DFT results

## YNa2KI6 (R3)
RS-DDH results
calculated width of the largest electronic gap close to EF: 5.440 eV
calculated occupied-unoccupied gap: 5.440 eV

## RbICl (P-1), (100) surface, 4.6 Å film
DFT-LDA results
remark: doubtful: it includes the strain energy of another functional's geometry
surface energy σ: 0.18 J m⁻²

## Hg5Se2Te3 (Imm2)
Stillinger-Weber (force field) results
Debye temperature ΘD from the average sound velocity: 147.7 K

## Mn4ZrCaSi4 (P4/mmm), Sc_Zr, 1 in every 4 substituted
r2SCAN meta-GGA results
lattice constant a: 3.825 Å
lattice parameter c: 10.52 Å
average distance from the dopant site to its 16 nearest neighbors: 3.074 Å
relative change in mean atomic volume: 0.287 %

## BiZnPd5 (P4/mmm), Sb_Bi, 1 in every 4 substituted
r2SCAN+SOC results
average DOS within approximately ±0.4 eV of the Fermi level: 0.515 states/eV per atom

## In2Mg2Ca3 (Immm)
SevenNet-0 (machine-learned potential) results
volume per atom: 29.2 Å³/atom

## AgBa2O4 (I4/mmm), (001) surface, slab thickness = 6.4 Å
DFT (PBEsol) results
surface energy σ: 0.49 J m⁻²

## Zn2Ti3O (P4132), (001) surface, slab thickness = 8.4 Å
DFT (PBEsol) results
WF: 3.72 eV

## CuLuO2 (R-3m), (11-20) surface, slab thickness = 6.8 Å
HSE06 hybrid DFT results
calculated electronic band gap: 3.27 eV

## Mo6Ta (R-3), (11-20) surface, slab thickness = 11.8 Å
r2SCAN meta-GGA results
surface energy σ: 3.28 J m⁻²

## MnCo2PtNi4 (P-4m2)
DFT (PBEsol) results
average DOS within approximately ±0.4 eV of the Fermi level: 1.470 states/eV per atom
spin polarization around the Fermi energy: -21.08 %
largest local spin magnetic moment μ_spin: 2.858 μ_B

## In3Pd2 (P-3m1), Pb_In (6-fold site), 5.56% Pb substitution
HSE06 hybrid DFT results
average DOS within approximately ±0.4 eV of the Fermi level: 0.239 states/eV per atom

## Pd5Fe2 (C2/c), (001) surface, slab thickness = 3.5 Å
DFT (PBEsol) results
remark: doubtful: the result may have an error that comes from the set-up or the analysis
largest local spin magnetic moment μ_spin: 3.257 μ_B

## Sc5PSe4 (I4/m), (100) surface, slab thickness = 12.8 Å
HSE06 hybrid DFT results
average DOS within approximately ±0.2 eV of the Fermi level: 0.426 states/eV per atom

## Ge6S3Se2Te (Cm)
HSE06 hybrid DFT results
remark: doubtful: it relaxed to a cell whose proportions differ from the given one's by over 8%
enthalpy of formation: -0.15 eV per atom

## In3La9N2 (P-3m1), O_N, 1 in every 4 substituted
r2SCAN meta-GGA results
average DOS within approximately ±0.4 eV of the Fermi level: 0.823 states/eV per atom